First-principles data

hydroxylated α-Al₂O₃(0001) slab carrying 15.3 bridging OH groups per square nanometre, reaction O-H* + SnMe(NMe2)3 → O-SnMe(NMe2)2* + HNMe2 (first ligand exchange), 1.37 nm² supercell by RPBE//r²SCAN+rVV10 (remark: not checked against measurements; other bonds change too) -> overall reaction energy ΔE (isolated reactants → isolated products) 0.00 eV
the reaction Si2H6* → 2 SiH3* on Rh(111) precovered with 1.9 acac per nm², 1.57 nm² cell, acac: acetylacetonate by r²SCAN+rVV10//rev-vdW-DF2 (remark: not checked against measurements; an adsorbed state may be short-lived; only a state on top of the layer, and a chemisorbed one may have been missed; it may split as it lands; the slab's lower magnetic state isn't used) -> reaction energy relative to isolated adsorbed species, without coadsorbate interactions -4.44 eV
the reaction Al(C2H5)2(EtCp)* → Al(C2H5)2* + (EtCp)* on Al-terminated Ni2Al3(10-11) by r²SCAN+rVV10//rev-vdW-DF2 (remark: this method puts whole depositions too far uphill; an adsorbate's ring lies on the surface, and has nearly left its metal) -> reaction energy relative to isolated adsorbed species, without coadsorbate interactions -0.56 eV
the reaction cyclo[CH(SiI3)CHCHCHCH]* → (Cp)* + SiI3* on Si-terminated hexagonal MoSi2(10-11) by r²SCAN+rVV10//rev-vdW-DF2 (remark: not checked against measurements; the surface itself rearranges; an adsorbate has partly split) -> reaction energy relative to isolated adsorbed species, without coadsorbate interactions -0.39 eV
dissociation of adsorbed Al(CH₃CH(CH₂)CH₃)(CH₂CHCH₂) into adsorbed Al(CH₃CH(CH₂)CH₃) and CH₂CHCH₂ on Al-terminated NiAl(100) by r²SCAN+rVV10//rev-vdW-DF2 (remark: this method puts whole depositions too far uphill) -> reaction energy relative to isolated adsorbed species, without coadsorbate interactions -0.75 eV
reaction Sc(N(CH3)2)3* → Sc(CH3NCH2)(N(CH3)2)2* + H* on Sc/Si-terminated ScSi(010) (axes c < a < b) by optB88-vdW//rev-vdW-DF2 (remark: this method puts whole depositions too far uphill) -> reaction energy relative to isolated adsorbed species, without coadsorbate interactions -0.59 eV
reaction of adsorbed cyclo[CCCH₂CH₂CH(O)CCH₂CH] with adsorbed O to adsorbed cyclo[CCCH₂CH₂CH(O)CCHCH] and OH on Ir(100) by rev-vdW-DF2 (remark: not checked against measurements) -> reaction energy relative to isolated adsorbed species, without coadsorbate interactions -0.16 eV
*CH₃C(C)CH₂ → *CH₃C(C)CH + *H on Mo₅Si₃(110) (Si-terminated) by r²SCAN+rVV10//rev-vdW-DF2 (remark: not checked against measurements) -> reaction energy relative to isolated adsorbed species, without coadsorbate interactions 0.06 eV
the reaction Ru(CH3CH(CH2)CH3)F4* + H* → RuF4* + CH3CH(CH3)CH3* on Al/Ru-terminated RuAl(110) by r²SCAN+rVV10//rev-vdW-DF2 (remark: this method puts whole depositions too far uphill; the energy of spin polarization is rev-vdW-DF2's; the slab's lower magnetic state isn't used) -> reaction energy relative to isolated adsorbed species, without coadsorbate interactions -0.19 eV
α-cristobalite SiO₂(101) surface with a single-silanol density of 4.9 nm⁻², reaction O-WCl4* + N2H4 → O-WCl3(NHNH2)* + HCl (co-reactant's ligand exchange; following O-H* + WCl5 → O-WCl4* + HCl; the grafted W is bonded to one O and one OH of the surface), 1.63 nm² surface cell by RPBE//r²SCAN+rVV10 (remark: not checked against measurements; other bonds change too) -> reaction energy ΔE, separated reactants → separated products -0.09 eV, ΔE_rxn from the separated reactants to the adsorbed products, prior to desorption -0.03 eV, desorption energy of the gaseous product -0.05 eV
the reaction NH3* + Br* → NH2* + HBr* on Mo(321) precovered with 6.3 Br per nm², 1.11 nm² cell by RPBE//rev-vdW-DF2 (remark: not checked against measurements; the layer rearranges into a higher form than its reference, and a lower one may exist) -> reaction energy relative to isolated adsorbed species, without coadsorbate interactions 0.95 eV
amorphous-phase Hf₂Si₂O₅N₂, reaction Hf-O + NH3 → Hf-NH2 + H-O of one molecule with one Hf-O bond, for one 2.24 Å bond chosen for a low-energy transition state, attacked Hf bonded to 6 O, leaving O bonded to 1 Si and 2 Hf at 98° and 142° to that bond by PBE0-D3(BJ) on r²SCAN+rVV10 geometries (remark: the same calculation in r2SCAN+rVV10 missed its lab check on reaction energies; a learned potential made the glass; other bonds change too; the search is unsure in glasses with a metal; includes a lasting rearrangement of the glass) -> energy of the product minus that of the free molecule plus the empty glass -0.48 eV
CoCl₂* → CoCl* + Cl* over Si-terminated CoSi₂(111) in the presence of 3.6 N(CH₃)₂ per nm², surface cell area 1.12 nm² by r²SCAN+rVV10//rev-vdW-DF2 (remark: this method puts whole depositions too far uphill) -> reaction energy relative to isolated adsorbed species, without coadsorbate interactions -0.66 eV
reaction OH* → H* + O* on Si-terminated Mo₃Si(110) precovered with 17.7 Si per nm², surface cell area 1.35 nm² by RPBE//rev-vdW-DF2 (remark: not checked against measurements; the surface itself rearranges; the layer rearranges into a lower form than its reference; the search may have missed a lower arrangement of the layer) -> reaction energy relative to isolated adsorbed species, without coadsorbate interactions -0.59 eV
reaction Al(CH₃)₃* → Al(CH₃)₂* + CH₃* on Al-terminated D0₂₃-ZrAl₃(110) by r²SCAN+rVV10//rev-vdW-DF2 (remark: this method puts whole depositions too far uphill) -> reaction energy relative to isolated adsorbed species, without coadsorbate interactions 0.13 eV
bare anatase TiO₂ (001) slab, etch step (*Cl)2(*O)TiCl2 → the surface without it + TiCl4(g) (TiCl4 leaving; once the site has reacted with 4 HCl), 1.28 nm² surface cell by HSE06-D3(BJ)//r²SCAN+rVV10 (remark: not checked against measurements; it's only for a move to another site; the surface is metastable, as it has a lower form) -> energy change of the surface reaction up to the adsorbed products, without desorption 1.10 eV